Computed values

According to HSE06, TiV5W6 [Immm] (remark: doubtful: it includes the strain energy of another functional's geometry) has a formation energy from the elements of -0.04 eV atom⁻¹. At the r²SCAN level, Ge5Si3C2 [Imm2] shows a formation energy from the elements of 0.38 eV atom⁻¹. At the HSE06 level, CaMgCu [P4/nmm] shows a formation energy from the elements of -0.09 eV atom⁻¹. According to SCAN, Ga2TeS [P2/m] (remark: doubtful: it includes the strain energy of another functional's geometry) has a formation energy from the elements of -0.53 eV atom⁻¹. At the PET-MAD-S 1.6 (machine-learned potential) level, Sn2SiGe2 [Cm] shows a formation energy from the elements of 0.09 eV atom⁻¹. At the r²SCAN-L level, MgZn3Se2Te2 [Cmm2] shows a formation energy from the elements of -0.77 eV atom⁻¹. According to SCAN+rVV10, a two-dimensional structure of ZnAs2F12 [P-1] (1-layer slab) (remark: doubtful: it includes the strain energy of another functional's geometry) has a formation energy from the elements of -2.31 eV atom⁻¹. According to BEEF-vdW, Ta4MoS10 [R3m] (remark: doubtful: it includes the strain energy of another functional's geometry) has a formation energy from the elements of -1.03 eV atom⁻¹. At the BEEF-vdW level, Mo2Ni11PdZn2 [I4/mmm] shows a formation energy from the elements of -0.10 eV atom⁻¹. According to HSE06, SrCaNCl [R3m] has a formation energy from the elements of -1.53 eV atom⁻¹. According to MACE-MPA-0 (machine-learned potential), Zr2Nb2Ta4SiGe3 [I4mm] has a formation energy from the elements of -0.50 eV atom⁻¹. At the GGA-PBEsol level, Pt2PdTe6 [P-31m] shows a formation energy from the elements of -0.40 eV atom⁻¹. According to GGA-PBEsol, FeNi5 [Cmmm] has a formation energy from the elements of -0.06 eV atom⁻¹. At the r²SCAN level, MgCuAgTiS4 [I-4] shows a formation energy from the elements of -1.04 eV atom⁻¹. According to r²SCAN+D3(BJ), Hf2TiSe2Te4 [C2/m] has a formation energy from the elements of -1.09 eV atom⁻¹. According to optB88-vdW, RuAg6Pd2 [Immm] (remark: doubtful: it includes the strain energy of another functional's geometry) has a formation energy from the elements of 0.22 eV atom⁻¹. At the r²SCAN level, La5SiTe4 [I4/m] shows a formation energy from the elements of -1.69 eV atom⁻¹. At the BEEF-vdW level, Cd4OSe2S [Pc] shows a formation energy from the elements of -0.73 eV atom⁻¹. According to rev-vdW-DF2, In2PbF4 [I4/mmm] (remark: doubtful: it includes the strain energy of another functional's geometry) has a formation energy from the elements of -2.05 eV atom⁻¹. At the LDA level, CuTe2Se2 [C2/c] (remark: doubtful: it includes the strain energy of another functional's geometry) shows a formation energy from the elements of 0.07 eV atom⁻¹. According to SevenNet-l3i5 (machine-learned potential), Ta3Nb2VAs3P3 [C2] has a formation energy from the elements of -0.72 eV atom⁻¹. At the BEEF-vdW level, Rh2In9 [P2_1/c] (remark: doubtful: it includes the strain energy of another functional's geometry) shows a formation energy from the elements of -0.16 eV atom⁻¹. According to PET-MAD-S 1.6 (machine-learned potential), La2Pd6In [P-3m1] has a formation energy from the elements of -0.78 eV atom⁻¹. According to r²SCAN, Cu2SiSe3 [Cmc2_1] has a formation energy from the elements of -0.35 eV atom⁻¹. According to optB86b-vdW, La3Ru2Cu4 [C2/m] (remark: doubtful: it includes the strain energy of another functional's geometry) has a formation energy from the elements of -0.12 eV atom⁻¹. According to SOGGA, Ni6Ag2SnPb11 [Pm] (remark: doubtful: it includes the strain energy of another functional's geometry) has a formation energy from the elements of 0.09 eV atom⁻¹. According to GGA-PBEsol, MgTe [P4_2/mnm] has a formation energy from the elements of -0.79 eV atom⁻¹. Measurements on MgTe (wurtzite (B4), P63mc) find a formation enthalpy of -208 kJ/mol (298 K). At the r²SCAN level, Hf3Ti5Co4Au4 [Cm] shows a formation energy from the elements of -0.35 eV atom⁻¹. According to RPA@r²SCAN, Mg2ZnV2O8 [C2/m] has a formation energy from the elements of -2.51 eV atom⁻¹. At the r²SCAN+rVV10 level, a two-dimensional structure of TlCrO2Cl2 [Pmm2] (1-layer slab) shows a formation energy from the elements of -1.37 eV atom⁻¹. At the LDA level, CaLa4Au5 [P4/mmm] (remark: doubtful: it includes the strain energy of another functional's geometry) shows a formation energy from the elements of -0.72 eV atom⁻¹. According to rMS-RPBEl, WSi2C3 [I-4m2] (remark: doubtful: it includes the strain energy of another functional's geometry) has a formation energy from the elements of 0.29 eV atom⁻¹.